DFT results

DFT (r2SCAN) run on Ga2 Si5 Y4 (space group P2/m) finished: worst-axis resistivity scaling figure of merit ρ0 × λ = 29.6 ×10⁻¹⁶ Ω m²
r²SCAN+U+rVV10 run on RbNiAsCl6 (space group P312) finished: m(Ni) = 1.69 Bohr magnetons, m(Cl) = 0.04 Bohr magnetons
DFT (r2SCAN) run on Ag2 Ga5 Zn4 (space group C2/m) finished: unscreened intraband plasma energy = 6.05 eV, smallest principal Drude plasma energy ħω_p = 4.56 eV, lowest volume plasmon energy Ep = 12.50 eV, −ε′/ε″ (633 nm) = 0.97, absorptance averaged over the solar spectrum in the opaque limit = 19 %, T_lum (film thickness 10 nm) = 12 %
DFT (r2SCAN) run on Cr4RuPd (space group F-43m) finished: E_f = 0.3 eV atom⁻¹
DFT (r2SCAN) run on Ga2 Ir1 Sn1 (space group Cmcm) finished: real relative permittivity (n² − k²) at 633 nm = 2.1, imaginary part of the dielectric function at 633 nm = 26
r²SCAN+rVV10 run on Br6 Hg1 Np1 Pb1 (space group P-31c) finished: closest Np–Br contact distance = 2.78 Å, closest Pb–Br contact distance = 3.02 Å, closest Hg–Br contact distance = 3.40 Å
r²SCAN+rVV10 run on Ba1 Sn2 Te4 (space group I422) finished: closest Sn–Te contact distance = 2.92 Å, closest Ba–Te contact distance = 3.59 Å
DFT (r2SCAN) run on tinaksite (K2NaCa2TiSi7O19(OH)) finished: average atomic basin volume of oxygen from Bader analysis = 17.0 Å^3